{"formula": "non-crystalline InGaZnO₄ formed by cooling at 3 kelvin per picosecond", "case": "O atom (bonded to 1 In and 3 Ga at 1.85 to 2.49 Å), quenched structure 4, no defects", "xc": "LAK on r²SCAN geometries", "remark": "such values missed their lab check; a learned potential made the glass", "C_Q (e²qQ/h) of ¹⁷O [MHz]": 3.39}